Computed values

When tin replacing boron (Sn_B) in zinc-blende boron arsenide (lowest-energy structure taken separately for each charge) is calculated with HSE06 (remark: not checked against measurements), the principal value of the isotropic elastic dipole tensor, P, for q = +1 and E_F = E_VBM (positive = expansive) is 22.1 eV.

When an interstitial platinum atom (Pt_i) in fluorite calcium fluoride (at the global minimum of its migration energy profile) is calculated with PBEsol (remark: a rival form or path lies close; not checked against measurements), the V_rel (q = 0) is 31.3 Å^3.

When the reaction [Au(C2H8N2)(H2O)2]³⁺ + C2H8N2 ⇌ [Au(C2H8N2)2]³⁺ + 2 H2O in aqueous solution (ligand, in any protonation state: ethylenediamine) is calculated with ωB97M-V/C-PCM//B3LYP-D4 with no outer waters (remark: the same calculation in ωB97M-V/SMD missed its lab check), the decadic logarithm of the complexation constant at 25 °C is 45.1.

When one Ar atom in non-crystalline Sc2O3 (energetically preferred site in one glass model, centered 2.08 Å from the nearest atom of the unperturbed network, closest approach Ar–O at 2.66 Å) is calculated with PBE0-D3(BJ) on r²SCAN+rVV10 geometries (remark: not checked against measurements; a learned potential made the glass; bonds of the glass change), the solution energy (relative to the free gas, negative if bound) is 1.21 eV.

We ran r²SCAN+rVV10 on the band of the Rh-F stretch of F bonded to Mo and Rh (mixed with the skeletal bend at Mo bonded to five F and three Rh; 2 modes per cell) at the reacting site after the step MoF6 → MoF5* + F* on bare Rh(111) (1.0 nm² cell) (remark: the product may have lower forms) and found that its bond length averaged over the stretching bonds is 2.230 angstrom, its longitudinal Cartesian force constant between the bonded atoms is 1.5 eV/Å² and its fraction of the band's vibrational character from the assigned motion is 53 %.

When an O atom (bonded to C and Hf) of intact adsorbed Hf(OiPr)4 on adsorbate-free Ru (0001) facet (θ = 0.63 nm⁻²) is calculated with PBEsol ΔSCF on r²SCAN+rVV10 geometries (remark: its lab check passed, but had no case like this), the BE(O 1s) relative to the Fermi edge with single-line experimental calibration is 531.00 eV.

We ran HSE06 on r²SCAN geometries on an O atom (bonded to 2 In and 2 Ga; to 1 In and 2 Ga without the defect; 2.42 Å from the defect) at an O vacancy with one H 5.5 Å away (charge +1; as H on metal; the missing O was bonded to 1 In and 2 Ga; the metals nearest to the vacant site are Ga at 1.8 Å, Ga at 2.1 Å, In at 2.3 Å, Ga at 2.8 Å and Ga at 3.3 Å) in amorphous oxide with a metal composition of In:Ga:Zn = 2:3:1 (remark: such values missed their lab check; a learned potential made the glass) and found that its oxygen-17 quadrupolar coupling C_Q is 4.12 MHz.

When SiH adsorbed on Si/Ti-terminated Ti5Si3(0001) is calculated with r²SCAN+rVV10//rev-vdW-DF2 (remark: the same calculation in rev-vdW-DF2 missed its lab check; run without spin, with rev-vdW-DF2's change with spin added; the program warned about an electronic state), the E_f (vs. SiH4(g), H2(g)) is -0.85 eV.

When Zr on La's site next to interstitial H in hexagonal La2O3 (space group P-3m1) (charge +1, spin 1/2, about C1 symmetry, nucleus: La with 7 O at 2.33 to 2.94 Å and 1 H at 2.71 Å, 2.71 Å from the atom with the most spin) is calculated with HSE06 (remark: this charge is never the stable one), the N↑ − N↓ in the atom's Voronoi cell is 0.031 electrons, the local s-channel spin population (PAW-sphere projection) is 0.001 electrons, the p-projected spin magnetization within the atom's PAW sphere is 0.003 electrons, the d contribution to the site's PAW-sphere spin magnetisation is 0.014 electrons and the f-projected spin magnetization within the atom's PAW sphere is 0.005 electrons.

We ran optB88-vdW//rev-vdW-DF2 on SiHCl3 adsorbed on Si-terminated MnP-type RhSi(011) (axes b < a < c) precovered with 3.8 CH2CHCH2 per nm² (1.58 nm² cell) (remark: the same calculation in rev-vdW-DF2 missed its lab check on clean surfaces; the layer has a lower arrangement that the search missed) and found that its adsorption energy (negative values indicate binding) is -0.68 eV.

We ran rev-vdW-DF2 on the reaction HCHO* → HCO* + H* on Ir(111) precovered with 7.8 Cl per nm² (1.03 nm² cell) (remark: not checked against measurements; the layer rearranges into a higher form than its reference, and a lower one may exist; an adsorbed state may be short-lived; the search may have missed a lower arrangement of the layer) and found that its reaction energy with each species adsorbed separately is -0.27 eV.

When the reaction Zr* + 4 F* + 4 CH3COOH(g) → Zr vacancy + Zr(CH3COO)4(g) + 4 HF(g) at a top Zr atom (originally bonded to 6 F; already out on the surface, 6.4 Å from its lattice site) on m-ZrO2(-111) fluorinated to 18.0 F per nm² (on a reconstructed surface, cell area 1.33 nm²) is calculated with HSE06-D3(BJ)//r²SCAN+rVV10 (remark: r2SCAN+rVV10 missed its lab check on which materials etch; the surface has many rebuilt forms, and lower ones may exist; the surface is metastable, as it has a lower form), the ΔE_overall per atom removed is 2.96 eV.

When a Mo atom (bonded to 2 O and 2 Cl, and to 2 O of the surface) of intact adsorbed MoO2Cl2 on clean β-Ga2O3(010) surface (θ = 0.73 nm⁻²) is calculated with r²SCAN ΔSCF on r²SCAN+rVV10 geometries (remark: not checked against measurements; the surface is metastable, as it has a lower form; at best metastable, as a reacted form is lower; less sure, as electrons probably drifted into a level that the hole pulls down; less sure for a transition metal in a compound), the binding-energy shift ΔE_B of the Mo 3d5/2 level from that of Mo bound to 2 O and 2 Cl in gaseous MoO2Cl2 is -1.34 eV and the final-state term of ΔE_B(Mo 3d5/2) relative to Mo coordinated to 2 O and 2 Cl in gaseous MoO2Cl2 is -2.03 eV.

We ran HSE06 on r²SCAN geometries on a Zn atom (bonded to 4 O; 3.77 Å from the defect) at an O vacancy (charge +2; the missing O was bonded to 3 In; nearest metals In at 2.1 Å, In at 2.2 Å, In at 2.4 Å, Ga at 3.2 Å and In at 3.3 Å) in amorphous InGaZnO4 (a-InGaZnO4) (remark: such values missed their lab check; a learned potential made the glass) and found that its ⁶⁷Zn quadrupolar coupling constant C_Q is -28.1 MHz.

We ran r2SCAN on a complex of beryllium replacing gallium and silicon replacing gallium (Be_Ga–Si_Ga) in hexagonal gallium nitride (q = 0) (remark: such values missed their lab check) and found that its initial-state N 1s core-level binding energy shift relative to the pristine crystal for an atom 1.0 Å from the defect center is -0.16 eV, its initial-state N 1s core-level binding energy shift relative to the pristine crystal for an atom 2.0 Å from the defect center is -0.50 eV, its initial-state E_B(defective) − E_B(pristine) for N 1s, averaged over 2 atoms 2.4 Å from the defect center is 0.37 eV, its initial-state E_B(defective) − E_B(pristine) for N 1s, averaged over 2 atoms 2.9 Å from the defect center is -0.49 eV and its initial-state N 1s core-level binding energy shift relative to the pristine crystal for an atom 3.3 Å from the defect center is 0.40 eV.

When NH2 adsorbed on β-Si3N4(0001) with 6.0 Si-H and 6.0 NH per nm² (coverage 0.67 per nm², intact) is calculated with r²SCAN+rVV10 (remark: at best metastable, as a reacted form is lower in r2SCAN+rVV10), the net charge of the adsorbed species by Bader partitioning is -0.01 e, the vacuum energy level shift on adsorption is -0.32 eV and the absolute Hirshfeld spin moment of the adsorbate is 0.94 μB.